According to r2SCAN, SnHgAg$_2$S$_2$TeSe [P1, triclinic] has an atomic volume of 28 A^3/atom.
At the r2SCAN level, IrNb$_5$ [Cmmm, orthorhombic] shows an atomic volume of 17 A^3/atom.
At the PBEsol level, GaTi$_2$B$_6$ [R-3m, rhombohedral] shows a wavenumber of the lowest-lying optical phonon at the Brillouin zone centre (negative if imaginary) of 136.2 1/cm.
At the r2SCAN level, Ti4N3 [Cmmm] shows an intrinsic resistivity at 300 K of 30 μΩ-cm.
According to mBEEF, W$_3$Ta$_2$Ge [R-3m, rhombohedral] has a formation energy of 0.0 eV per atom.
According to BLYP, AlZn$_3$Sc$_4$ [R-3m, rhombohedral] has an electronic DOS in a window of about ±0.2 eV centered on the Fermi energy of 0.862 states/eV per atom.
At the HISS level, Al$_6$IrSi$_2$ [P-62m, hexagonal] shows a computed VBM–CBM gap of 0.0 eV.
At the PBEsol+D3(BJ) level, CdKP [P6$_3$/mmc, hexagonal] shows a wavenumber of the lowest-lying optical phonon at the Brillouin zone centre (negative if imaginary) of 53.80 1/cm.
At the r2SCAN+rVV10 level, 2H-SnS$_2$ [P-3m1, trigonal] (+1.6% equibiaxial strain in (10-10), other strain components zero) shows a computed VBM–CBM gap of 1.7 eV. As measured, unstrained SnS2 (P-3m1) has a band gap of 2.28 eV (single crystal, 300 K, indirect, XPS and IPES).
At the HSE06 level, Sc3C [P63/mcm] shows a computed VBM–CBM gap of 0.0 eV.
According to MACE-MPA-0 (machine-learned potential), BeMgGe$_2$Sb$_4$ [I-4, tetragonal] has a bulk elastic modulus of 52 GPa.
At the r2SCAN level, ordered K$_{0.5}$Na$_{0.5}$PbBr$_3$ [R3, rhombohedral] ([1-100] axis strained uniaxially by +2.4%) shows a static dielectric constant of 19.
At the r2SCAN level, Al$_2$GaAs$_3$ [C222, orthorhombic] shows a crystal density of 4.221 g/cc, an average nearest-neighbor distance of 2.456 Å, an a-axis length of 5.676 Å, a lattice parameter b of 17.03 Å, a c of 5.673 Å and an average nearest-neighbor distance at the 4-coordinate As site of 2.457 Å.
According to HSE06, FeAl [Cmcm] has a magnetic moment of 1.2 μ_B/atom.
According to HSE06, HfSi$_3$C$_4$ [R3m, rhombohedral] has an atomic volume of 12 A^3/atom.
According to r2SCAN, ordered Mg$_{0.5}$Zn$_{0.5}$O [P4/nmm, tetragonal] (P = 2 GPa) has an atomic volume of 9 A^3/atom.